Calculations on GaTi$_5$S$_8$ [C2/m] with r²SCAN yield a band centre from the Fermi level (filled shells, S 3p) of -4.10 eV. Calculations on La$_4$Sb$_2$AsS [P2/m] with r2SCAN+rVV10 yield a band centre from the Fermi level (filled shells, S 3p) of -4.31 eV.